Q: What does DD-PBE0 give for F on O's site in amorphous Ga2O3 (at an O site originally bonded to Ga at 1.83 Å, Ga at 1.91 Å, Ga at 1.92 Å, Fermi level at the conduction band minimum, against ½F2 and ½O2) (remark: a learned potential made the glass; not checked against measurements; one site in one model)?
A: The formation energy of the defect in the +1 charge state is 1.31 eV.

Q: What does HISS give for interstitial O in amorphous In-Ga-Zn oxide (In:Ga:Zn = 1:2:1) (at a site where it rests at charge 0 as a peroxide ion, with O bonded to Ga at 1.91 Å, Ga at 2.11 Å, and O bonded to Ga at 1.95 Å, Zn at 2.03 Å, Fermi level at the conduction band minimum, against ½O2) (remark: a learned potential made the glass; not checked against measurements, and a related check on crystals missed; one site in one model)?
A: The formation energy of the defect in the 0 charge state is 0.59 eV.

Q: What does DFT (r2SCAN) give for P_In near the interface of HfO2 on InP(001) with In termination (3.6 Å into the InP from interface 1, the upper cation-terminated (001) face of InP against HfO2, at a site bonded to 4 P, Fermi level at the VBM of InP, against black P and tetragonal In) (remark: one site in one model; includes a wider rearrangement of the stack; its depth differs with its charge; not checked against measurements)?
A: The formation energy, charge state +2 is 0.79 eV and the formation energy, charge state +1 is 2.03 eV.

Task: estimate the RPBE//rev-vdW-DF2 result for SiI2OC(CH3)(CHC(CH3)(O)) adsorbed on Si-terminated MnP-type RhSi(011) (axes b < a < c) (remark: the same calculation in rev-vdW-DF2 missed its lab check).
Answer: E_f vs. CH4(g), H2O(g), SiH4(g), HI(g) and H2(g) 3.77 eV

Q: What does DD-PBE0 give for nitrogen substituting for oxygen in amorphous InGaZnO4 generated with a cooling rate of 270 K/ps (at an O site originally bonded to Ga at 1.84 Å, Zn at 1.98 Å, Zn at 2.15 Å, In at 2.20 Å, Fermi level at the conduction band minimum, against ½N2 and ½O2) (remark: a learned potential made the glass; not checked against measurements, and a related check on crystals missed; one site in one model)?
A: The formation energy of the defect in the +1 charge state is 6.49 eV and the formation energy of the defect in the -1 charge state is 3.30 eV.

Task: estimate the optB88-vdW//rev-vdW-DF2 result for SiFI2 adsorbed on Si-terminated NbSi2(10-12) (remark: the same calculation in rev-vdW-DF2 missed its lab check; some starts fell apart, so it may be short-lived).
Answer: formation energy relative to HF(g), SiH4(g), HI(g) and H2(g) -3.92 eV

Task: estimate the optB88-vdW//rev-vdW-DF2 result for CoCp adsorbed on Co(0001) (remark: the same calculation in rev-vdW-DF2 missed its lab check).
Answer: formation energy (reference species: Co(s), CH4(g), H2(g)) 5.10 eV

Task: estimate the rev-vdW-DF2 result for CH3O* on ScSi(010) (Sc/Si termination, cell with c < a < b) (remark: this method missed its lab check).
Answer: ΔEf (vs. CH4(g), H2O(g), H2(g)) -0.69 eV